Computed values

| Compound | System | Functional | Remark | k<sub>ion</sub> (Maxwellian electrons, k<sub>BT</sub> = 2 eV) [m³/s] | k<sub>ion</sub> (Maxwellian electrons, k<sub>BT</sub> = 3 eV) [m³/s] | k<sub>ion</sub> (Maxwellian electrons, k<sub>BT</sub> = 5 eV) [m³/s] | k<sub>ion</sub> (Maxwellian electrons, k<sub>BT</sub> = 10 eV) [m³/s] |
|---|---|---|---|---|---|---|---|
| gaseous RhCp(CO)(NMe3) | name: carbonyl(cyclopentadienyl)(trimethylamine)rhodium | binary-encounter-Bethe (BEB) theory on G0W0 levels//ωB97X-D3(BJ) | not checked against measurements | 2.6e-15 | 1.3e-14 | 6.3e-14 | 2.7e-13 |